At the MACE-MPA-0 (machine-learned potential) level, B2 YZn in Pm-3m (-3% uniaxial strain along [001]) shows an energy relative to the unstrained cell of 3.551 meV/atom and a uniaxial stress, positive in tension of -1.547 GPa. According to r²SCAN, GaBAs2 in P-4m2 (+2.4% biaxial strain in the (001) plane) has an energy relative to the unstrained cell of 11.63 meV/atom and a mean in-plane stress, positive in tension of 4.167 GPa. At the GGA-PBEsol level, C1 Li2 N2 in I4/mmm (+1.8% shear strain between [100] and [001]) shows an energy relative to the unstrained cell of 0.061 meV/atom and a shear stress of 0.113 GPa. At the GFN1-xTB (tight binding) level, β-Sn (+2.4% biaxial strain in the (001) plane, other dimensions held) shows an energy relative to the unstrained cell of 20.79 meV/atom and a mean in-plane stress, positive in tension of 5.918 GPa.